First-principles data

Cu2Pd5Hf (#139); PET-OMat-S (machine-learned potential); energy of formation: -0.5 eV per atom
GaYN2 (#156); HSE; lattice constant a: 3.528 Å; lattice constant c: 5.470 Å; density: 5.256 g/cm³; mean distance to the nearest neighbour: 2.022 Å; shortest distance between two atoms: 1.913 Å
Co6IrTi (#123), Pt_{Ir}, site fraction 1/4; PET-OMat-S (machine-learned potential); substitution energy: -0.1 eV
MnAs2F12 (#2), ultrathin sheet, 2L; r2SCAN+rVV10; largest spin moment on one atom: 4.444 μB
InCu4Ca (#216), Sr_{Ca}, site fraction 1/4; HISS; density of states within about 0.4 eV of the Fermi level: 0.301 states/eV per atom
Al2AsSb (#26); GGA-PBEsol; energy of formation: -0.2 eV per atom
Ti6Ir7Al16 (Fm-3m); PET-MAD-S 1.6 (machine-learned potential); energy of formation: -0.8 eV per atom
zinc-blende BP, Pt_{B}, site fraction 1/27; optB88-vdW (remark: doubtful: it includes the strain energy of another functional's geometry); substitution energy: 3.3 eV
Sr2AlNbO6 (Fm-3m); GW (G₀W₀@r2SCAN); calculated widest gap near the Fermi level: 4.915 eV; calculated gap between filled and empty levels: 4.915 eV
hcp Ti; r²SCAN; lattice constant a: 2.935 Å; lattice constant c: 4.638 Å [experiment: a = 2.95, c = 4.71 Å (hcp)]
Ge7S2Te5 (Cm), neutral S-on-Te antisite (site 1 of 5), 56-atom cell; DD-RSH-CAM+SOC; calculated widest gap near the Fermi level: 0.616 eV; calculated gap between filled and empty levels: 0.616 eV
LaBr3, film, in (0001) orientation,, ~11 Å thick; HSE; calculated band gap: 4.5 eV
Sn5GeSi2C4 (#1); MACE-MPA-0 (machine-learned potential); transverse speed of sound in a polycrystal: 1.624 km/s; elastic Debye temperature: 204.8 K
ZnCaBa (#129), (100) facet, 9.6 Å thick; HSEsol; calculated band gap: 0.0 eV
Ti5RbSe8 (#12), Ti_{i}×, 28-atom cell, chemical potentials of the pure elements; r2SCAN+SOC (remark: doubtful: it includes the strain energy of another functional's geometry); defect formation energy: -0.1 eV
PtCaGe (#14), (001) facet, 10.5 Å thick; HISS; work function: 3.7 eV